DFT results

When a C dangling bond (backed by three C, a C on a Si site of the top layer) with N in place of the C near the interface of SiO2 on the polar faces of 4H-SiC (model 4) (1.1 Å into the 4H-SiC from interface 1, the Si face, (0001), of 4H-SiC against SiO2) is calculated with HISS (remark: one site in one model; the same calculation in HSE06 missed its lab check), the (+1/0) charge transition level above the VBM of 4H-SiC is 1.05 eV.

We ran rev-vdW-DF2 on the reaction SiCl3F* → SiCl3* + F* on Si-terminated C54-TiSi2(111) (remark: DFT didn't follow the whole path) and found that its d(F–Si) at the transition state for the bond being cleaved is 1.71 Å, its magnitude of the imaginary frequency at the transition state in the rigid-slab approximation is 42 cm⁻¹, its net Bader charge on the adsorbate in the activated complex is -0.46 e and its ΔZPE‡ (forward) is -0.03 eV.